First-principles data

r²SCAN run on Zr2RuGa3 (Cm) finished: magnetization M = 0.00 μB/atom
r²SCAN run on ZrOsSi (001) surface (No. 62) finished: electron work function = 3.15 eV
r²SCAN run on ordered Sr₀.₂₅Ca₀.₇₅O (No. 221) finished: high-frequency dielectric constant = 3.53, lowest optical phonon frequency at Γ = 153 1/cm, max. Gamma-point phonon frequency (incl. LO/TO splitting) = 545 1/cm
Boltzmann equation in r2SCAN+rVV10 run on In2BiP (I-42d) (remark: without scattering by electrons) finished: ratio of maximum to minimum directional lattice thermal conductivity at room temperature from the Boltzmann transport equation with the r2SCAN functional = 1.18, 300 K lattice thermal conductivity (LTC) in the lowest-κ direction from r2SCAN Boltzmann transport calculations = 4.88 W/m·K, Tr(κL)/3 at room temperature from DFT (r2SCAN) and the Boltzmann transport equation = 5.46 W/m·K, direction-averaged lattice thermal conductivity κL for 20 nm grains at room temperature from dispersion-corrected r2SCAN = 1.329 W/m·K
r2SCAN+rVV10 run on Ti₂InN (No. 194) finished: magnetization M = 0.00 μB/atom
r²SCAN run on Sc₃SeS₂ (No. 186) finished: heat of formation = -2.00 eV/atom
r²SCAN run on La₃Pd₄Zn₄ (No. 71) finished: atomic volume = 20.5 Å3/atom
r²SCAN run on MnV₂O₅ (No. 63) finished: density ρ = 4.37 g/cm3, energy relative to competing phases = 25 meV atom⁻¹, cohesive energy per atom = 5.83 eV/atom
r²SCAN run on Ca2Zn2Si3 (Cmcm), (112) surface finished: surface energy per unit area = 0.73 J m⁻²
r²SCAN run on Y₂Ag₃ (No. 139) finished: electrical resistivity due to phonon scattering at room temperature in the direction of highest conductivity (r²SCAN plus any spin-orbit coupling correction) = 24.49 μΩ·cm
r2SCAN+rVV10 run on Sb(N₃)Cl₄ (102̄) surface (No. 14) finished: surface energy per unit area = 0.09 J m⁻²
Boltzmann equation in r2SCAN+rVV10 run on Sc₂SnTe₄ (No. 12) (remark: without scattering by electrons) finished: r2SCAN+rVV10 anisotropy ratio (max/min) of the lattice thermal conductivity at room temperature = 1.68, lowest directional κL at room temperature (r2SCAN+vdW) = 1.07 W/m·K, Tr(κL)/3 at room temperature from DFT (r2SCAN) and the Boltzmann transport equation = 1.38 W/m·K
r²SCAN run on 3R-AgScO₂, elements: metals finished: lowest energy change on exchanging the positions of two dissimilar atoms = 5.05 eV
r²SCAN run on YCoGa₃Ge (No. 63) finished: density ρ = 7.07 g/cm3, energy relative to competing phases = 44 meV atom⁻¹, cohesive energy per atom = 3.99 eV/atom, total DOS at the Fermi energy = 0.32 per eV per atom
r2SCAN+U run on monoclinic wolframite-type CuWO₄ finished: modulus of rigidity = 59 GPa, tensile modulus = 156 GPa
r²SCAN run on Nb2Sn (P63/mmc) finished: magnetization M = 0.00 μB/atom
DD-RSH-CAM with spin-orbit coupling run on tetragonal Ba₂MgSi₂O₇ finished: calculated bandgap = 8.52 eV; vs lab value: Ba2MgSi2O7 (phase not stated): band gap 7.44 eV (approximate, host of Eu-doped phosphor, photoluminescence excitation)
r²SCAN run on GdCu₄In (No. 216) finished: heat of formation = -0.28 eV/atom
r2SCAN+U run on Li₆Ni₉FeO₂₀ (No. 2) finished: modulus of rigidity = 54 GPa, tensile modulus = 137 GPa
r²SCAN run on GdCdSn (101̄2) surface (No. 194) finished: electron work function = 3.89 eV
Meep, on r2SCAN+U with the gap of HSE06 run on BaV₄O₉ (No. 85) finished: polarization extinction ratio (PER) of the wire grid at 193 nm = 4.5 dB, wire-grid transmission for the passed polarisation at 193 nm = 69 %
r2SCAN+rVV10 run on RbAuS (102) surface (No. 63) (remark: perhaps lowered by a distortion) finished: surface energy per unit area = 0.35 J m⁻²
r2SCAN+rVV10 run on rhombohedral GeSe finished: magnetization M = 0.00 μB/atom
r²SCAN run on Sc₄CoPt (No. 97) finished: magnetization M = 0.25 μB/atom
r2SCAN with independent particles and HSE06's gap, at long wavelengths run on Ca(N₃)₂ (No. 70) finished: static birefringence Δn (IPA) = 0.671, independent-particle refractive index in the long-wavelength limit = 1.93
HSE06 run on Sr₆CdZr(BO₃)₆ (No. 148), temperature: 300 finished: phonon thermal conductivity along c at room temperature from Boltzmann transport calculations with the HSE06 hybrid functional = 1.19 W/m·K
r2SCAN+U, at 300 K with vibrations run on NiAsO₃ (No. 162) finished: r2SCAN+U volume at room temperature including vibrational effects = 12.69 Å3/atom
r²SCAN run on K₂PtBr₄ (No. 123) finished: bulk modulus = 13 GPa
r²SCAN run on Heusler Co₂MnGa (210) surface (No. 225) finished: surface energy per unit area = 2.12 J m⁻²
Boltzmann equation in r2SCAN run on ScAlCO (R-3m), temperature: 300 finished: Tr(κL)/3 at room temperature from DFT (r2SCAN) and the Boltzmann transport equation = 17.28 W/m·K, 300 K lattice thermal conductivity (LTC) in the lowest-κ direction from r2SCAN Boltzmann transport calculations = 17.07 W/m·K, ratio of maximum to minimum directional lattice thermal conductivity at room temperature from the Boltzmann transport equation with the r2SCAN functional = 1.02, r2SCAN BTE mode-averaged phonon linewidth normalized by frequency at room temperature = 1.85 %, wave-like tunneling fraction of the lattice thermal conductivity at room temperature from the Boltzmann transport equation with r2SCAN = 1.79 %
phonons alone in r2SCAN, at 300 K run on B2 CaCd (Pm-3m), spin-orbit: if heavy finished: phonon-limited electrical resistivity at room temperature (r2SCAN, including any spin-orbit correction) = 10.79 μΩ·cm, r2SCAN electron mean free path at room temperature, including any spin-orbit correction = 10.1 nm
r²SCAN run on Fe₄Ni₃ (021̄) surface (No. 2) finished: electron work function = 4.91 eV